Computed values

Within r²SCAN, monoclinic BaNbF₇ (P2₁/m) (T = 300 K) is found to have a lattice thermal conductivity κ_L in the a direction of 0.73 W m-1 K-1, a LTC along the b-axis of 0.81 W m-1 K-1 and a κ_L along c of 0.89 W m-1 K-1.

trigonal BaBi₂O₆ (P-31m) (T = 600 K) was studied in r²SCAN, where its κ_lat equals 2.1 W m-1 K-1, its phonon thermal conductivity of the isotopically pure crystal equals 2.1 W m-1 K-1, its lattice thermal conductivity of a polycrystal with 100 nm grains equals 1.8 W m-1 K-1, its phonon thermal diffusivity D_ph equals 0.94 mm²/s, its heat capacity at constant volume (C_v) equals 2.23 MJ/(m³ K) and its heat-capacity-weighted phonon–phonon linewidth in per cent of frequency equals 3.4.

Within r²SCAN, tetragonal BeZnSn₂As₄ (I-4) (T = 600 K) is found to have a lattice thermal conductivity κ_L in the a direction of 8.6 W m-1 K-1, a LTC along the b-axis of 8.6 W m-1 K-1 and a κ_L along c of 7.4 W m-1 K-1.

Within r²SCAN, trigonal YCuZnAs₂ (P3m1) (T = 300 K) is found to have a κ_lat of 3.2 W m-1 K-1, a phonon thermal conductivity of the isotopically pure crystal of 3.2 W m-1 K-1, a lattice thermal conductivity of a polycrystal with 100 nm grains of 2.3 W m-1 K-1, a phonon thermal diffusivity D_ph of 1.6 mm²/s, a heat capacity at constant volume (C_v) of 2.03 MJ/(m³ K) and a heat-capacity-weighted phonon–phonon linewidth in per cent of frequency of 3.7.